BaAu2Sn2 [I4/mmm], +3% shear strain between [110] and [001]
functional: optB88-vdW
near-Fermi-level density of states (DOS, window half-width ≈ 0.2 eV): 0.483 states/eV per atom
energy difference ΔE with respect to the unstrained lattice: 1.747 meV per atom
shear stress component: 0.712 GPa

TiSnSSe₃ [P3m1]
functional: rVV10
near-Fermi-level density of states (DOS, window half-width ≈ 0.2 eV): 0.158 states/eV per atom
polycrystalline shear modulus in the Voigt-Reuss-Hill approximation: 19.63 GPa
Young's modulus (Voigt–Reuss–Hill average): 49.94 GPa
single-crystal elastic constant C11: 107.6 GPa
single-crystal elastic constant C12: 28.96 GPa
single-crystal elastic constant C13: 16.81 GPa

Ca2LaY [P4mm]
functional: rMS-RPBEl
near-Fermi-level density of states (DOS, window half-width ≈ 0.2 eV): 1.463 states/eV per atom
average vF: 1.657 10⁵ m/s

Ni₃N [P-6m2]
functional: v2-sregTM
near-Fermi-level density of states (DOS, window half-width ≈ 0.2 eV): 0.689 states/eV per atom
average vF: 2.626 10⁵ m/s
spin polarization around the Fermi energy: -42.86 %
largest atomic spin magnetic moment: 0.626 μB

WMoIrCo [Pmmm]
functional: r²SCAN
near-Fermi-level density of states (DOS, window half-width ≈ 0.2 eV): 0.504 states/eV per atom
average vF: 6.291 10⁵ m/s

TaZr₅ [P-62m], using the Ti₅Ta cell parameters
functional: r²SCAN
remark: doubtful
near-Fermi-level density of states (DOS, window half-width ≈ 0.2 eV): 1.093 states/eV per atom

RuMoV₂ [Fm-3m]
functional: r²SCAN+SOC
near-Fermi-level density of states (DOS, window half-width ≈ 0.2 eV): 0.419 states/eV per atom

Cd₅Au [P-62m], using the AuAg₅ cell parameters
functional: MS0
near-Fermi-level density of states (DOS, window half-width ≈ 0.2 eV): 0.226 states/eV per atom

W₂HfS₆ [P-31m]
functional: r²SCAN
near-Fermi-level density of states (DOS, window half-width ≈ 0.2 eV): 0.451 states/eV per atom

ScInBiO2 [I4mm], +2.4% biaxial strain in the (001) plane, other dimensions held
functional: rMS-RPBEl
near-Fermi-level density of states (DOS, window half-width ≈ 0.2 eV): 0.235 states/eV per atom
energy difference ΔE with respect to the unstrained lattice: 10.84 meV per atom
mean in-plane stress σ∥ (positive = tensile): 4.096 GPa

Sn₃InAu₂ [P-4m2]
functional: optB88-vdW
near-Fermi-level density of states (DOS, window half-width ≈ 0.2 eV): 0.431 states/eV per atom

WC-type NbN, [11-20]–[0001] shear strain: +3.6%
functional: LDA
near-Fermi-level density of states (DOS, window half-width ≈ 0.2 eV): 0.137 states/eV per atom
energy difference ΔE with respect to the unstrained lattice: 10.45 meV per atom
shear stress component: 8.679 GPa

CuPtZr₄ [I422]
functional: r²SCAN-L
near-Fermi-level density of states (DOS, window half-width ≈ 0.2 eV): 1.091 states/eV per atom

W2MoSi [Ama2]
functional: r²SCAN+SOC
remark: doubtful
near-Fermi-level density of states (DOS, window half-width ≈ 0.2 eV): 0.427 states/eV per atom

AlV₂ [Cmcm]
functional: PBEsol
near-Fermi-level density of states (DOS, window half-width ≈ 0.2 eV): 0.896 states/eV per atom
polycrystalline shear modulus in the Voigt-Reuss-Hill approximation: 64.46 GPa
Young's modulus (Voigt–Reuss–Hill average): 171.2 GPa
ħω_p (directional average): 3.006 eV
product of resistivity and electron mean free path, averaged over directions: 13.09 10⁻¹⁶ Ω m²
Poisson's ratio (Voigt–Reuss–Hill average): 0.328

Zr₂TiSi₂ [P4/mbm], using the TiTa₂Si₂ cell parameters
functional: BLYP
near-Fermi-level density of states (DOS, window half-width ≈ 0.2 eV): 0.917 states/eV per atom

VO₂At [Cmcm], using the TaO₂At cell parameters
functional: rVV10
near-Fermi-level density of states (DOS, window half-width ≈ 0.2 eV): 0.458 states/eV per atom

Sc2RuPt [P4/mmm]
functional: vdW-DF3-opt1
near-Fermi-level density of states (DOS, window half-width ≈ 0.2 eV): 0.259 states/eV per atom

In3O4I [P4/mmm]
functional: PBEsol
near-Fermi-level density of states (DOS, window half-width ≈ 0.2 eV): 0.086 states/eV per atom

CdZnO₂ [P4/mmm]
functional: r²SCAN
near-Fermi-level density of states (DOS, window half-width ≈ 0.2 eV): 0.046 states/eV per atom

BaAu3Ge [I4mm]
functional: PBEsol
near-Fermi-level density of states (DOS, window half-width ≈ 0.2 eV): 0.395 states/eV per atom
ħω_p (directional average): 3.803 eV
in-plane Drude plasma frequency: 3.772 eV
c-axis Drude plasma frequency: 3.864 eV
product of resistivity and electron mean free path, averaged over directions: 20.42 10⁻¹⁶ Ω m²
basal-plane ρλ: 20.21 10⁻¹⁶ Ω m²

AlB₃N₃Sb [R3m]
functional: HSE06
near-Fermi-level density of states (DOS, window half-width ≈ 0.2 eV): 0.089 states/eV per atom

GaCu₂Mg [P4/mmm]
functional: LDA
near-Fermi-level density of states (DOS, window half-width ≈ 0.2 eV): 0.276 states/eV per atom
average vF: 10.73 10⁵ m/s

ZnRh₃ [Pm-3m]
functional: LDA
near-Fermi-level density of states (DOS, window half-width ≈ 0.2 eV): 1.126 states/eV per atom
average vF: 3.348 10⁵ m/s